Simulation summary

Hf2TiS6 [C2/m], 2D slab, 2L
functional: MACE-MPA-0+D3(BJ) (machine-learned potential)
cleavage energy: 0.40 J m⁻²

NiAs-type NiTe [P63/mmc], neutral missing nickel atom (v_Ni), (0001) biaxial strain ε = +0.5%, 32-atom cell, Te-rich limit
functional: PBEsol
defect formation enthalpy ΔHf: -0.33 eV

CaMgF4 [P4/mmm]
functional: HSE06@PBE
calculated largest energy gap near the Fermi level: 8.338 eV
calculated energy of the lowest unoccupied state relative to the highest occupied state: 8.338 eV

MgPbO2 [P4mm], 2D slab, 4L
functional: PBE+D3(BJ)
remark: doubtful
E_vac − E_VBM: 4.27 eV

InGaAlAs3 [Imm2], (100) surface, 8.2 Å film
functional: PBEsol
E_vac − E_VBM: 5.02 eV

Cu2InAlO4 [C2/m], neutral hydrogen interstitial (H_i), -0.5% biaxial strain in the (001) plane of the ordered structure, 32-atom supercell
functional: PBEsol
net spin magnetization integrated over the cell: 0.986 μB
max. atomic spin moment ms: 0.181 μB

Zr3SnO8 [I-42m]
functional: PBE
enthalpy of mixing ΔH_mix from the P42/nmc end members SnO2 and ZrO2: -9.705 meV per atom

WMoO6 [Pmn21], 2D slab, 1-layer
functional: rev-vdW-DF2
effective mass of electrons: 0.50 m0

BiI3, 2D slab
functional: PBE0@PBE
calculated bandgap: 3.96 eV

Sb2Se3 [Pnma], 2D slab, 1-layer
functional: MACE-MPA-0+D3(BJ) (machine-learned potential)
cleavage energy: 0.52 J m⁻²

Ba2Si [Fm-3m]
functional: r2SCAN
mean atomic volume: 43.0 Å3/atom

Ta2O5 [Cmmm], neutral interstitial oxygen (O_i), 28-atom supercell, Ta-rich conditions
functional: WC
remark: doubtful: it includes the strain energy of another functional's geometry
defect formation enthalpy ΔHf: 4.61 eV

ZrTe2 [P-3m1], 2D slab, 3L
functional: WC
density of states within about 0.2 eV of the Fermi energy: 0.331 states/eV per atom

InGa3P2As2 [Cm]
functional: PBEsol
smallest interatomic separation: 2.351 angstrom

Sr2CaF6 [P-3m1], neutral missing calcium atom (v_Ca), 36-atom supercell
functional: LDA
net spin magnetization integrated over the cell: 2 μB
max. atomic spin moment ms: 0.172 μB

In2Ga3AlAsP5 [Cm]
functional: rSCAN
effective mass of electrons: 0.21 m0

TaMo2 [Fmmm]
functional: PET-OMat-S (machine-learned potential)
E_form: -0.08 eV/atom

VNi2, (001) surface slab, thickness ~8 Å, Ag replacing the outermost Ni atoms
functional: r2SCAN
density of states within about 0.2 eV of the Fermi energy: 0.804 states/eV per atom

Li3Cl2I [I4/mmm]
functional: WC
calculated minimum direct energy gap: 4.794 eV

gamma-CuTi-type TiAg(100) slab, film thickness 7.2 Å
functional: RPBE
E_vac − EF: 3.10 eV

Hf3NbO8 [I-42m], neutral missing oxygen atom (v_O) (4-fold site), 24-atom cell, chemical potentials of the pure elements
functional: PBE
remark: doubtful
defect formation enthalpy ΔHf: 5.02 eV

MgZr2O5(001) slab [Cmcm], film thickness 10.4 Å
functional: PBE+rVV10L
remark: doubtful: it includes the strain energy of another functional's geometry
surface energy γ: 1.62 J m⁻²

4H-SnS2 [P63mc]
functional: SCAN
remark: doubtful: it includes the strain energy of another functional's geometry
E_form: -0.46 eV/atom
measured: SnS2 (CdI2 type, P-3m1): formation enthalpy = -148 kJ/mol

HgZn7S6Se2 [Cm], neutral missing zinc atom (v_Zn) (site 5 of 7), 32-atom cell, chemical potentials of the pure elements
functional: PBEsol
remark: doubtful: it includes the strain energy of another functional's geometry
defect formation enthalpy ΔHf: 3.53 eV

Ag2CO3 [P21/m], (001) surface, 14.8 Å film
functional: PBEsol
calculated bandgap: 0.81 eV
measured: bulk Ag2CO3 (monoclinic, P21/m): band gap = 2.5 eV

BaSrO2(110) slab [P4/mmm], film thickness 8.2 Å
functional: HSE06@PBE
calculated bandgap: 3.18 eV

MgO [Fm-3m], (001) surface, 12.6 Å film
functional: r2SCAN+rVV10
surface energy γ: 1.26 J m⁻²
measured: surface energy = 1.15 J/m² (single crystal, (001) face, 298 K, in air, cleavage)

FeB-type HfSi, neutral interstitial silicon (Si_i), 32-atom supercell
functional: r2SCAN+D3(BJ)-ATM
density of states within about 0.4 eV of the Fermi energy: 0.307 states/eV per atom

GeSSe [P3m1]
functional: CHGNet 0.3.0+D3(BJ) (machine-learned potential)
mean atomic volume: 20.5 Å3/atom

HfTiSbP [P63mc], As substituting for P, 1 in 8
functional: PBEsol
remark: doubtful: it includes the strain energy of another functional's geometry
substitutional energy: 0.78 eV

Nb3WSi8 [Immm], neutral missing niobium atom (v_Nb) (site 1 of 2), 36-atom cell, chemical potentials of the pure elements
functional: SevenNet-0 (machine-learned potential)
defect formation enthalpy ΔHf: 2.34 eV

B3N2P [P3m1], substitutional sulfur on the nitrogen site (S_N) (site 2 of 2), 1/8 substitution
functional: PW91
density of states within about 0.4 eV of the Fermi energy: 0.095 states/eV per atom